Relaxed structures from a DFT study of interstitial Cu at the perfect screw dislocation in ZnSe (F-43m)

They can include metastable forms and reference structures, such as a clean host or a free molecule. Learned potentials proposed many of the starting structures, and made any amorphous part.

The defect in the dipole's cell (CuSe288Zn288, charge +1), relaxed in r2SCAN:
577
Lattice="21.2817 -19.6264 2.0022 20.5827 19.6264 -2.0039 0 0 16.0278" pbc="T T T"
Zn 30.055 10.257 -0.932
Se 13.795 9.329 -0.842
Se 27.722 9.484 -0.739
Zn 16.117 10.128 -0.682
Se 16.123 12.579 -0.692
Se 18.461 6.074 -0.551
Se 25.407 6.193 -0.562
Se 20.765 9.382 -0.586
Zn 23.067 10.236 -0.6
Se 23.073 12.688 -0.554
Zn 18.426 13.428 -0.566
Zn 25.38 13.532 -0.622
Zn 20.759 6.931 -0.514
Zn 18.476 3.624 -0.369
Se 18.41 15.881 -0.43
Zn 20.705 16.738 -0.374
Se 20.615 19.186 -0.092
Zn 16.345 0.337 0.038
Zn 23.209 0.433 0.007
Se 14.085 -0.517 0.147
Se 27.813 -0.38 0.05
Zn 21.04 -2.891 0.306
Se 5.656 2.925 0.314
Se 25.724 -3.645 0.393
Zn 14.114 -2.933 0.537
Zn 28.045 -2.863 0.477
Zn 35.895 3.569 0.535
Zn 7.928 3.8 0.581
Se 7.961 6.228 0.706
Se 30.408 -6.936 0.772
Zn 11.81 -6.161 0.922
Se 11.807 -3.726 0.942
Se 33.503 2.857 0.897
Se 10.297 9.393 0.931
Zn 32.747 -6.202 1.028
Se 32.763 -3.742 0.987
Zn 33.113 0.446 0.961
Zn 10.31 6.934 1.04
Zn 31.221 7.002 0.982
Se 31.221 9.442 1.051
Zn 12.631 10.156 1.134
Se 9.471 -6.92 1.176
Se 28.88 6.258 1.249
Zn 35.105 -3.024 1.338
Se 12.673 2.722 1.298
Zn 28.806 3.844 1.327
Se 14.968 6.04 1.317
Se 17.286 9.323 1.334
Zn 26.551 10.289 1.284
Zn 14.962 13.379 1.305
Zn 7.11 -2.845 1.435
Zn 17.28 6.869 1.43
Zn 24.232 6.995 1.445
Se 24.245 9.441 1.395
Zn 19.59 10.175 1.412
Se 19.596 12.629 1.435
Se 26.561 12.737 1.357
Se 4.784 -3.639 1.54
Zn 14.976 3.573 1.501
Se 21.939 6.133 1.499
Zn 21.898 13.481 1.46
Se 26.565 2.928 1.608
Se 21.88 15.934 1.607
Se 19.668 2.818 1.665
Zn 21.949 3.687 1.671
Se 6.893 -0.371 1.821
Zn 2.306 0.435 1.914
Zn 37.341 0.351 1.938
Se 35.103 -0.634 1.972
Se 24.385 -0.403 2.037
Zn 19.786 0.38 2.009
Zn 26.62 0.51 2.007
Se 17.516 -0.482 2.065
Zn 12.787 0.285 2.053
Zn 8.998 0.637 2.247
Se 20.007 -16.808 2.304
Zn 22.301 -15.94 2.276
Se 22.226 -3.695 2.33
Zn 4.48 3.744 2.33
Zn 17.575 -2.925 2.353
Zn 24.523 -2.854 2.363
Se 22.28 -13.491 2.452
Zn 17.619 -12.748 2.533
Zn 24.583 -12.639 2.504
Zn 19.933 -9.447 2.536
Se 19.938 -6.993 2.505
Zn 22.241 -6.149 2.484
Se 15.284 -3.765 2.532
Se 37.098 2.76 2.468
Se 17.624 -10.293 2.617
Se 24.593 -10.186 2.555
Se 26.918 -6.893 2.592
Zn 15.294 -6.205 2.64
Se 29.266 -3.616 2.551
Se 9.137 3.011 2.608
Se 15.299 -13.592 2.673
Zn 26.905 -9.352 2.672
Zn 29.247 -6.099 2.739
Zn 12.98 -9.44 2.834
Se 12.976 -6.996 2.896
Se 31.792 -0.416 2.943
Zn 32.386 3.762 2.931
Zn 31.614 -2.911 2.958
Zn 10.658 -2.844 2.974
Se 32.383 6.187 2.962
Se 33.913 -7.016 3.061
Se 11.475 6.085 3.09
Zn 30.051 10.271 3.088
Zn 8.306 -6.078 3.216
Se 10.784 -0.445 3.226
Zn 11.521 3.625 3.207
Se 13.794 9.33 3.165
Se 30.012 3.068 3.318
Zn 13.805 6.873 3.288
Zn 27.701 7.051 3.276
Se 27.721 9.487 3.272
Zn 16.119 10.122 3.322
Se 16.129 12.569 3.309
Se 36.241 -3.805 3.385
Se 8.313 -3.619 3.38
Se 25.408 6.191 3.448
Se 20.766 9.382 3.419
Zn 23.069 10.236 3.405
Zn 18.429 13.426 3.441
Zn 25.383 13.531 3.383
Zn 29.809 0.715 3.506
Se 18.463 6.074 3.452
Zn 20.759 6.932 3.491
Se 23.075 12.687 3.451
Zn 38.53 -2.942 3.59
Zn 3.597 -2.844 3.575
Se 16.185 2.77 3.557
Zn 18.477 3.624 3.636
Zn 25.395 3.753 3.608
Se 18.42 15.876 3.575
Zn 20.71 16.739 3.631
Se 23.127 2.87 3.694
Se 38.478 -0.494 3.913
Se 3.469 -0.394 3.884
Zn 40.748 0.383 3.949
Zn 5.723 0.504 3.872
Se 20.623 19.185 3.919
Se 20.958 -0.442 4.036
Zn 16.345 0.338 4.045
Zn 23.226 0.432 4.016
Se 27.803 -0.383 4.061
Se 14.085 -0.515 4.154
Se 23.479 -16.752 4.257
Zn 18.823 -15.995 4.345
Zn 21.044 -2.888 4.313
Se 5.655 2.924 4.321
Se 18.752 -3.736 4.366
Se 25.722 -3.644 4.402
Se 18.798 -13.545 4.515
Se 25.759 -13.439 4.508
Zn 21.106 -12.693 4.467
Se 21.109 -10.24 4.535
Se 23.423 -6.939 4.5
Zn 18.768 -6.185 4.507
Zn 14.115 -2.931 4.544
Zn 28.044 -2.867 4.497
Zn 35.892 3.567 4.543
Zn 16.465 -9.467 4.636
Zn 23.416 -9.395 4.551
Se 16.464 -7.02 4.633
Zn 25.731 -6.108 4.573
Zn 7.926 3.8 4.588
Zn 14.155 -12.72 4.714
Zn 28.063 -12.603 4.691
Se 28.076 -10.156 4.695
Se 7.96 6.228 4.712
Se 14.145 -10.273 4.811
Se 30.411 -6.933 4.781
Zn 30.411 -9.397 4.902
Zn 11.811 -6.157 4.93
Se 11.807 -3.723 4.95
Zn 33.077 0.432 4.853
Se 33.502 2.852 4.873
Se 10.297 9.392 4.938
Zn 32.752 -6.189 5.036
Se 32.762 -3.73 4.99
Zn 10.31 6.934 5.047
Zn 31.222 7.007 5.007
Se 31.221 9.446 5.064
Zn 12.629 10.162 5.14
Se 9.47 -6.909 5.188
Se 12.672 2.721 5.305
Se 14.968 6.038 5.323
Se 28.881 6.261 5.265
Se 17.29 9.315 5.336
Zn 26.549 10.292 5.295
Zn 14.959 13.38 5.293
Zn 35.079 -2.933 5.37
Zn 7.112 -2.846 5.441
Zn 28.818 3.846 5.366
Zn 17.281 6.863 5.436
Se 24.243 9.443 5.403
Zn 19.591 10.174 5.418
Se 19.599 12.626 5.441
Se 26.56 12.74 5.366
Se 4.786 -3.64 5.545
Zn 14.976 3.572 5.508
Se 21.937 6.134 5.505
Zn 24.23 6.996 5.452
Zn 21.9 13.48 5.466
Se 26.575 2.929 5.624
Se 21.886 15.932 5.612
Se 19.666 2.819 5.671
Zn 21.947 3.688 5.676
Se 6.896 -0.372 5.824
Se 35.057 -0.524 5.855
Zn 2.31 0.436 5.922
Zn 37.314 0.368 5.932
Zn 19.786 0.38 6.011
Zn 26.641 0.511 6.034
Se 17.516 -0.482 6.07
Se 24.399 -0.399 6.05
Zn 12.788 0.284 6.06
Se 20.013 -16.805 6.31
Zn 22.305 -15.938 6.284
Se 22.228 -3.692 6.337
Zn 9.001 0.637 6.251
Zn 4.479 3.744 6.338
Zn 17.576 -2.924 6.359
Zn 24.525 -2.85 6.374
Se 22.283 -13.49 6.459
Zn 17.619 -12.746 6.542
Zn 24.585 -12.638 6.511
Zn 19.935 -9.445 6.543
Se 19.94 -6.991 6.512
Zn 22.243 -6.147 6.492
Se 15.285 -3.764 6.539
Se 37.109 2.778 6.473
Se 17.626 -10.29 6.624
Se 24.593 -10.186 6.561
Se 26.916 -6.894 6.599
Zn 15.295 -6.204 6.647
Se 29.26 -3.619 6.562
Se 9.137 3.01 6.614
Se 15.3 -13.589 6.679
Zn 26.905 -9.352 6.679
Zn 29.244 -6.099 6.748
Zn 12.981 -9.436 6.845
Se 12.976 -6.993 6.904
Se 31.791 -0.438 6.909
Zn 31.612 -2.908 6.969
Zn 10.658 -2.844 6.982
Zn 32.441 3.743 6.952
Se 32.395 6.173 6.971
Se 33.908 -7.01 7.069
Se 11.475 6.084 7.096
Zn 30.052 10.267 7.103
Zn 8.304 -6.075 7.229
Se 10.784 -0.444 7.234
Zn 11.521 3.624 7.214
Se 13.794 9.327 7.169
Se 30.045 3.075 7.342
Zn 13.805 6.871 7.293
Zn 27.699 7.053 7.288
Se 27.719 9.49 7.282
Zn 16.12 10.115 7.322
Se 16.133 12.559 7.296
Se 36.251 -3.809 7.351
Se 8.313 -3.616 7.39
Se 20.764 9.382 7.427
Zn 23.066 10.237 7.413
Zn 18.427 13.43 7.442
Zn 25.38 13.532 7.392
Se 18.461 6.074 7.461
Se 25.406 6.193 7.455
Zn 20.758 6.931 7.499
Se 23.073 12.688 7.46
Zn 38.53 -2.93 7.584
Zn 3.601 -2.845 7.58
Zn 29.886 0.724 7.604
Se 16.185 2.769 7.564
Zn 18.476 3.624 7.644
Zn 25.39 3.756 7.614
Se 18.422 15.879 7.572
Zn 20.711 16.738 7.633
Se 23.123 2.871 7.699
Se 38.465 -0.492 7.898
Se 3.478 -0.395 7.888
Zn 40.731 0.382 7.948
Zn 5.73 0.504 7.877
Se 20.633 19.186 7.908
Se 20.951 -0.443 8.04
Zn 23.216 0.433 8.016
Se 27.84 -0.369 8.081
Zn 33.9 0.246 8.053
Zn 16.345 0.337 8.051
Se 14.085 -0.516 8.161
Se 23.478 -16.752 8.266
Zn 21.042 -2.889 8.32
Se 5.657 2.924 8.328
Zn 18.829 -15.99 8.351
Se 18.75 -3.737 8.373
Se 25.725 -3.64 8.41
Se 18.803 -13.54 8.521
Se 25.758 -13.439 8.515
Zn 21.109 -12.69 8.474
Se 21.111 -10.238 8.542
Se 23.425 -6.937 8.507
Zn 18.768 -6.185 8.514
Zn 28.05 -2.858 8.512
Zn 16.467 -9.467 8.643
Zn 23.418 -9.393 8.558
Se 16.464 -7.02 8.64
Zn 25.733 -6.104 8.58
Zn 14.115 -2.932 8.552
Zn 35.888 3.584 8.552
Zn 7.927 3.798 8.595
Zn 14.16 -12.721 8.723
Zn 28.062 -12.604 8.698
Se 28.074 -10.158 8.702
Se 7.96 6.226 8.72
Se 14.147 -10.273 8.819
Se 30.409 -6.938 8.787
Se 33.592 2.707 8.792
Zn 30.409 -9.399 8.908
Zn 11.81 -6.159 8.939
Se 10.295 9.388 8.944
Zn 32.742 -6.167 9.042
Se 11.807 -3.724 8.958
Se 32.754 -3.723 9.008
Zn 31.231 6.983 9.016
Zn 10.309 6.931 9.054
Se 31.223 9.427 9.073
Zn 12.628 10.155 9.144
Se 9.47 -6.912 9.198
Zn 35.114 -2.944 9.324
Se 12.672 2.721 9.312
Se 14.967 6.038 9.329
Se 28.88 6.258 9.272
Se 17.285 9.319 9.346
Zn 26.546 10.293 9.303
Zn 14.971 13.336 9.292
Zn 28.816 3.841 9.367
Zn 17.279 6.867 9.443
Se 24.241 9.443 9.411
Zn 19.588 10.175 9.425
Se 19.594 12.628 9.447
Se 26.558 12.741 9.374
Zn 7.11 -2.844 9.45
Zn 14.975 3.572 9.514
Se 21.935 6.134 9.513
Zn 24.228 6.996 9.46
Zn 21.896 13.481 9.474
Se 4.784 -3.639 9.554
Se 26.567 2.93 9.626
Se 21.88 15.934 9.621
Se 19.665 2.818 9.679
Zn 21.945 3.687 9.683
Se 6.895 -0.371 9.834
Se 35.03 -0.635 9.918
Zn 37.239 0.267 9.931
Zn 2.318 0.437 9.922
Se 24.38 -0.404 10.049
Zn 19.785 0.379 10.019
Zn 26.617 0.51 10.019
Se 17.515 -0.483 10.077
Zn 12.788 0.284 10.067
Se 20.006 -16.806 10.321
Zn 22.298 -15.941 10.293
Se 22.223 -3.694 10.344
Zn 8.999 0.636 10.261
Zn 4.48 3.744 10.345
Zn 17.574 -2.926 10.367
Zn 24.521 -2.854 10.378
Se 22.281 -13.491 10.467
Zn 24.583 -12.639 10.518
Se 19.938 -6.991 10.52
Zn 22.242 -6.149 10.498
Se 15.284 -3.767 10.546
Se 37.091 2.728 10.477
Zn 17.628 -12.742 10.55
Se 17.628 -10.288 10.632
Se 24.592 -10.187 10.569
Zn 19.936 -9.444 10.551
Se 26.917 -6.895 10.606
Se 29.269 -3.618 10.567
Se 9.137 3.01 10.622
Se 15.314 -13.58 10.688
Zn 26.904 -9.353 10.685
Zn 15.293 -6.207 10.655
Zn 29.244 -6.092 10.748
Zn 12.979 -9.444 10.853
Se 12.975 -7 10.912
Zn 32.435 3.597 10.873
Se 32.401 6.071 10.949
Zn 10.657 -2.844 10.99
Zn 31.614 -2.828 10.986
Se 31.805 -0.409 10.963
Se 33.91 -7.021 11.068
Se 11.475 6.083 11.104
Zn 30.052 10.263 11.104
Zn 8.303 -6.075 11.237
Se 10.785 -0.445 11.241
Zn 11.521 3.623 11.221
Se 13.793 9.326 11.176
Se 36.283 -3.867 11.324
Se 30.028 3.005 11.321
Zn 13.805 6.871 11.3
Zn 27.698 7.052 11.29
Se 27.719 9.488 11.287
Zn 16.119 10.114 11.338
Se 16.13 12.56 11.321
Se 8.312 -3.616 11.398
Se 20.762 9.383 11.434
Zn 23.064 10.237 11.42
Zn 25.378 13.533 11.399
Se 18.459 6.076 11.469
Se 25.404 6.192 11.462
Zn 20.757 6.932 11.506
Se 23.07 12.689 11.467
Zn 18.427 13.422 11.454
Zn 38.537 -2.945 11.592
Zn 3.596 -2.844 11.589
Zn 29.828 0.628 11.56
Se 16.184 2.769 11.572
Zn 25.387 3.753 11.618
Se 18.42 15.874 11.587
Zn 20.71 16.738 11.645
Se 23.121 2.87 11.707
Zn 18.475 3.625 11.651
Se 38.51 -0.496 11.883
Se 3.471 -0.394 11.898
Zn 40.767 0.383 11.94
Zn 5.725 0.504 11.887
Se 20.624 19.185 11.926
Se 20.949 -0.445 12.048
Zn 23.215 0.431 12.024
Se 27.767 -0.39 12.08
Zn 16.345 0.337 12.058
Se 14.085 -0.517 12.168
Se 23.48 -16.752 12.272
Zn 21.039 -2.891 12.327
Se 5.656 2.924 12.335
Zn 18.799 -16.012 12.361
Se 18.748 -3.74 12.38
Se 25.715 -3.652 12.417
Se 18.797 -13.555 12.531
Se 25.758 -13.439 12.522
Zn 21.101 -12.699 12.481
Se 21.107 -10.245 12.55
Se 23.42 -6.943 12.514
Zn 18.764 -6.19 12.522
Zn 28.035 -2.861 12.496
Zn 35.895 3.546 12.531
Zn 23.414 -9.399 12.566
Se 16.459 -7.028 12.648
Zn 25.728 -6.113 12.586
Zn 14.114 -2.933 12.559
Zn 7.927 3.799 12.602
Zn 14.145 -12.746 12.723
Zn 28.062 -12.605 12.705
Se 28.073 -10.159 12.709
Zn 16.458 -9.477 12.65
Se 7.96 6.227 12.727
Se 14.139 -10.294 12.826
Se 30.406 -6.941 12.791
Zn 30.408 -9.402 12.914
Zn 11.81 -6.161 12.945
Zn 33.045 0.386 12.883
Se 33.512 2.807 12.907
Zn 32.745 -6.204 13.044
Se 32.761 -3.755 13.002
Se 11.807 -3.726 12.964
Zn 31.24 6.956 12.979
Se 10.297 9.39 12.952
Zn 10.309 6.932 13.061
Se 31.226 9.407 13.064
Se 9.47 -6.916 13.203
Zn 12.631 10.152 13.154
Zn 35.11 -3.072 13.278
Se 12.673 2.721 13.319
Zn 28.824 3.83 13.33
Se 14.968 6.038 13.337
Se 28.886 6.247 13.266
Zn 26.546 10.292 13.307
Zn 14.966 13.358 13.31
Se 17.285 9.321 13.359
Se 24.241 9.443 13.417
Zn 19.589 10.174 13.435
Se 26.558 12.74 13.38
Zn 7.109 -2.844 13.457
Se 35.157 -0.65 13.485
Zn 14.976 3.572 13.522
Se 21.935 6.133 13.519
Zn 17.279 6.868 13.453
Zn 24.227 6.996 13.465
Se 19.594 12.628 13.459
Zn 21.896 13.48 13.483
Se 4.782 -3.638 13.562
Se 26.572 2.93 13.63
Se 21.879 15.933 13.631
Se 19.664 2.818 13.685
Zn 21.944 3.687 13.69
Se 6.893 -0.37 13.842
Zn 2.312 0.436 13.936
Zn 37.356 0.358 13.895
Zn 19.783 0.379 14.026
Zn 26.605 0.512 14.033
Se 17.514 -0.484 14.085
Se 24.373 -0.405 14.064
Zn 12.788 0.284 14.074
Se 20.01 -16.807 14.325
Zn 22.301 -15.938 14.298
Zn 8.998 0.636 14.269
Se 22.221 -3.697 14.352
Zn 17.573 -2.927 14.373
Zn 24.518 -2.855 14.384
Zn 4.48 3.744 14.352
Se 22.282 -13.49 14.474
Zn 24.584 -12.638 14.525
Se 19.936 -6.996 14.527
Zn 22.239 -6.152 14.505
Se 37.09 2.752 14.486
Zn 17.612 -12.755 14.551
Se 17.622 -10.298 14.638
Se 24.594 -10.186 14.576
Zn 19.93 -9.45 14.556
Se 26.92 -6.892 14.613
Se 15.283 -3.769 14.553
Se 29.276 -3.609 14.567
Se 9.138 3.01 14.629
Se 15.296 -13.607 14.693
Zn 26.906 -9.351 14.692
Zn 15.291 -6.209 14.661
Zn 29.249 -6.092 14.754
Zn 12.976 -9.449 14.855
Se 12.973 -7.004 14.917
Zn 32.397 3.722 14.933
Zn 31.633 -2.897 14.97
Zn 10.657 -2.845 14.996
Se 31.857 -0.415 15.023
Se 32.388 6.156 14.978
Se 33.912 -7.021 15.081
Se 11.476 6.085 15.111
Zn 8.303 -6.075 15.24
Se 10.784 -0.446 15.247
Zn 11.522 3.624 15.228
Se 30.019 3.046 15.329
Zn 13.806 6.872 15.308
Zn 27.702 7.047 15.286
Se 36.25 -3.821 15.359
Se 8.312 -3.617 15.403
Zn 29.839 0.686 15.51
Zn 38.536 -2.947 15.598
Zn 3.596 -2.845 15.598
Se 16.185 2.769 15.579
Zn 25.389 3.756 15.619
Cu 35.122 -0.678 15.744
Se 23.122 2.871 15.713
Se 38.465 -0.491 15.909
Se 3.47 -0.395 15.908
Zn 5.724 0.504 15.895
Zn 40.748 0.382 15.956
Se 20.947 -0.445 16.057
Se 23.479 -16.752 16.278
Zn 18.817 -16.001 16.363
Se 18.748 -3.739 16.387
Se 18.795 -13.55 16.535
Se 25.758 -13.439 16.529
Zn 21.103 -12.696 16.487
Se 23.423 -6.94 16.52
Zn 18.765 -6.188 16.528
Se 21.107 -10.243 16.556
Zn 23.415 -9.396 16.572
Zn 25.732 -6.109 16.592
Zn 14.153 -12.733 16.727
Zn 28.063 -12.604 16.712
Se 28.074 -10.157 16.716
Zn 16.462 -9.472 16.655
Se 16.461 -7.025 16.654
Se 14.143 -10.283 16.832
Zn 30.41 -9.401 16.921
